Computed values

| Formula | Case | Method | Remark | Result |
|---|---|---|---|---|
| F-terminated amorphous SiO2 (4.1 F nm⁻²) | reaction Ru(PhEt)(Et-chd) → Ru(PhEt)* + Et-chd (Ru(PhEt)(Et-chd) = (1-ethyl-1,4-cyclohexadiene)(ethylbenzene)ruthenium), 1.45 nm² cell, gas at 10 Pa | transition-state theory on rev-vdW-DF2//r2SCAN+rVV10 | this method missed its lab check on sticking probabilities; a higher saddle may lie on the way; a lower path may exist; a structure isn't fully relaxed; an unconfirmed saddle; an upper limit; one patch of a glass that a learned potential made; the slab has a lower form | log10 of the reaction probability per impingement at T = 250 °C -27.2 |
| H-passivated Si(110) with a single H bonded to every outermost Si atom | reaction GeCl4 → GeCl3* + Cl* (opening one of the surface's Si-Si bonds), 1.25 nm² cell | rev-vdW-DF2//r2SCAN+rVV10 | r2SCAN+rVV10 missed its lab check on barriers; a lower path may exist; a structure isn't fully relaxed | activation barrier from the adsorbed state 2.64 eV; ΔE‡ relative to the separated reactants 2.33 eV |
| bare Mo(110) | MoCl5 adsorbed on a full inhibitor layer of phenylphosphonic acid (bound by PhPO3H2 → PC6H6O3* + ½ H2; 2.0 per nm²), less one molecule per cell,, 1.54 nm² cell | optB88-vdW//r2SCAN+rVV10 | not checked against measurements | ΔE_ads for the molecularly adsorbed state (negative = stable) -6.58 eV |
| bare Cu(111) slab | HfCl4 adsorbed on a full inhibitor layer of isopropanol (bound by iPrOH → C3H7O* + ½ H2; 3.4 per nm²), less one molecule per cell,, 1.48 nm² cell, gas at 10 Pa | transition-state theory on r2SCAN+rVV10 | not checked against measurements; with estimated vibrations | log10 of the equilibrium fractional coverage of the molecular (non-dissociated) precursor state at 250 °C, ignoring its reactions -2.9 |
| amorphous Si3N4 functionalized with fluorine at 4.3 atoms/nm² and NH at 4.3 groups/nm² | reaction RuCp2 → Ru(C5H5)* + C5H5* (opening one of the surface's Si-N bonds; RuCp2 = bis(cyclopentadienyl)ruthenium), 1.16 nm² cell | rev-vdW-DF2//r2SCAN+rVV10 | r2SCAN+rVV10 missed its lab check on barriers; a higher saddle may lie on the way; crowded by its periodic images; its edge-sharing tetrahedra may be unusually reactive; one patch of a glass that a learned potential made; the saddle covers only part of the step; the slab has a lower form | activation barrier from the adsorbed state 2.84 eV; ΔE‡ relative to the separated reactants 2.26 eV |
| hydroxylated hexagonal La2O3(0001) slab with a surface OH concentration of 10.0 nm⁻² | reaction Ru(tmm)(CO)3 → Ru(tmm)(CO)2* + CO (Ru(tmm)(CO)3 = tricarbonyl(trimethylenemethane)ruthenium) at a full inhibitor layer of aniline (bound by aniline + OH* → C6H6N* + H2O; 3.3 per nm²), less one molecule per cell,, 1.20 nm² cell | r2SCAN+rVV10 | the slab has a lower form; the surface has many forms, and lower ones may exist | transition-state Bader charge of the reacting O atom -1.29 e; transition-state Bader charge of the reacting Ru atom 0.82 e; transition-state Bader charge of the reacting C atom 1.17 e |
| bare TiN(100) slab | tricarbonyl(trimethylenemethane)ruthenium adsorbed on a full inhibitor layer of 2,2,6,6-tetramethyl-3,5-heptanedione (enol) (bound by Hthd → C11H19O2* + ½ H2; 1.7 per nm²), less one molecule per cell,, 1.78 nm² cell, gas at 10 Pa | transition-state theory on rev-vdW-DF2//r2SCAN+rVV10 | not checked against measurements; its electronic state is in doubt; with estimated vibrations | log10 of the equilibrium fractional coverage of the molecular (non-dissociated) precursor state at 250 °C, ignoring its reactions -6.0 |
| aminated monoclinic HfO2(001), with 3.8 bridging NH2 and 3.8 bridging OH per nm² | reaction O-H* + MoOCl4 → O-MoOCl3* + HCl, 1.06 nm² cell | optB88-vdW//r2SCAN+rVV10 | not checked against measurements; the slab has a lower form | overall reaction energy, separated reactants to separated products -0.31 eV |